MoSi2 (I4/mmm), Cd migration by the vacancy mechanism, on Si's site, paired with a vacancy of Si by DFT-r2SCAN (remark: not checked against measurements; may not be converged with the cell's size) → impurity–vacancy binding energy (positive if attractive) -0.12 eV
Ti$_{2}$AlC (P6$_{3}$/mmc), K diffusion by exchange with a vacancy, occupying the Al lattice site, associated with a missing Al atom by DFT-r2SCAN (remark: not checked against measurements; a structure wasn't relaxed in its final electronic state) → impurity–vacancy binding energy (positive if attractive) 0.36 eV